Simulation summary

At the r2SCAN+rVV10 level, (C2H6OS)(CH2Cl2) [P-1, no. 2] shows a bulk modulus K of 10 GPa.

According to r²SCAN, NbCuSi2 [P4/nmm, no. 129] has a bulk modulus K of 173 GPa.